Q: What does LDA give for tetragonal (P42/nmc) Hf0.5Zr0.5O2 with S on 6.25% of the anion sites (fully relaxed, single Hf16Zr16O60S4 SQS) (remark: not checked against measurements; the tetragonal cell is distorted, and is tetragonal only on average)?
A: The calculated E_gap (counting any defect levels) is 2.0 eV.